DFT results

Calculations on a Ga atom (bonded to 4 O at 1.81 to 1.86 Å) (the higher in coupling of 2 such) in low-density amorphous InGaZnO4 (5.24 g/cm³) (melt-quench model no. 8, without defects) with r2SCAN meta-GGA (remark: such values missed their lab check; a learned potential made the glass) yield a quadrupole coupling C_Q of ⁷¹Ga of 18.3 MHz and a field-gradient asymmetry η of 0.41.